r2SCAN+rVV10 gives Gd2IrHg (P4/mmm) a ΔH_f of -0.68 eV atom⁻¹.
DFT-r2SCAN gives BaSr3Y2Os2O12 (Pn-3) a ΔH_f of -2.75 eV atom⁻¹.
DFT-r2SCAN predicts that K₂LiVO₄ (C2/m) has a ΔH_f of -2.45 eV atom⁻¹.
DFT-r2SCAN predicts that NaCl-type LaSb (no spin) has a ΔH_f of -1.53 eV atom⁻¹. In the lab, LaSb (NaCl type, Fm-3m) shows a formation enthalpy of -70.8 kcal/mol.
DFT-r2SCAN gives Ta₃Al₂C (P4₁32) a ΔH_f of -0.53 eV atom⁻¹.
DFT-HSE06 gives La₄Si₂O₇Se₃ (I4₁/amd) a ΔH_f of -3.04 eV atom⁻¹.
DFT-r2SCAN predicts that Ti₅Te₈ (C2/m) has a ΔH_f of -0.86 eV atom⁻¹.
DFT-r2SCAN gives Cs₃SbH₂ (Pnma) a ΔH_f of -0.41 eV atom⁻¹.
HSEsol predicts that PtGeSe (Pca2₁) has a ΔH_f of -0.71 eV atom⁻¹.
DFT-r2SCAN gives Na₄P₂S₆ (C2/m) a ΔH_f of -1.01 eV atom⁻¹.
DFT-r2SCAN predicts that CdSbP (I2₁2₁2₁) has a ΔH_f of -0.08 eV atom⁻¹.
r2SCAN+U gives Li₂MnTeO₆ (R3) a ΔH_f of -1.75 eV atom⁻¹.
DFT-r2SCAN gives GdNi2B2 (C2/c) a ΔH_f of -0.55 eV atom⁻¹.
DFT-r2SCAN gives TiTa₂C₃ (P-3m1) a ΔH_f of -0.83 eV atom⁻¹.
r2SCAN+rVV10 predicts that AlPS4 (P222) has a ΔH_f of -0.67 eV atom⁻¹.
DFT-r2SCAN predicts that Ti₃Mn₂In (P3m1) has a ΔH_f of -0.14 eV atom⁻¹.